First-principles data

1. amorphous In-Ga-Zn oxide (In:Ga:Zn = 1:1:2), O atom (bonded to 1 Ga and 2 Zn at 1.80 to 1.93 Å), defect-free, quenched sample 4: r2SCAN with semicore states (remark: such values missed their lab check; a learned potential made the glass) C_Q(¹⁷O) 4.60 MHz
2. low-density amorphous InGaZnO₄ (4.75 g/cm³), O atom (bonded to 1 In and 2 Zn at 1.90 to 2.01 Å), quenched structure 2, no defects: HSE06 on r2SCAN geometries (remark: such values missed their lab check; a learned potential made the glass) C_Q(¹⁷O) 4.22 MHz